[r2SCAN ΔSCF on r2SCAN+rVV10 geometries] amorphous HfO2 with 6.7 OH groups/nm², F atom (bonded to Si; accepting an H bond from O) of intact adsorbed SiF2, adsorbed at an areal density of 0.84/nm² (remark: its lab check passed, but had no case like this; one small patch, and a learned potential made the glass): F 1s BE (vs. E_vac of the adsorbate-free surface, one-point calibration to experiment) = 690.36 eV